Computed values

Compound; Case; Method; Remark; Common logarithm of the net per-site reaction rate in s⁻¹ at 150 °C, competition from other reactions ignored; Common logarithm of the net per-site reaction rate in s⁻¹ at 250 °C, competition from other reactions ignored; Common logarithm of the net per-site reaction rate in s⁻¹ at 350 °C, competition from other reactions ignored; Common logarithm of the net per-site reaction rate in s⁻¹ at 450 °C, competition from other reactions ignored
methylated amorphous SiO2 (a model of SiOCH), with 2.8 Si-CH3 and 1.4 OH per nm², carrying the product of O-H* + Ru(C6H6)(chd) → O-Ru(C6H6)(chd·H)*; reaction Ru(C6H6)(chd·H)* + H2 → RuH(C6H6)(chd·H)* + H* (with that H on an atom that held the fragment), 1.45 nm² cell, gas at 10 Pa; transition-state theory on r²SCAN+rVV10; "not checked against measurements; a by-product's leaving isn't counted; a lower path may exist; a product has no bond to the surface, and might desorb; one patch of a glass that a learned potential made; other bonds change too; the product can fall back, so it assumes a further step that takes 1 s; the slab may have a lower form; with estimated vibrations"; -12.5; -9.6; -8.1; -8.4